Task: estimate the r²SCAN result for the Sc₅SiS₅(1 0 0) surface (C2/m) (11.0 Å thick layer).
Answer: mean NN distance 2.536 Å, slab thickness between the outermost nuclei 9.604 Å and closest atom–atom distance 2.454 Å

Q: What does r²SCAN+D3(BJ) give for a freestanding sheet of RhTeCl (C2/m) (2-layer)?
A: The mean NN distance is 2.528 Å, the distance between the outermost atomic planes is 8.530 Å and the average layer spacing d_avg is 5.781 Å.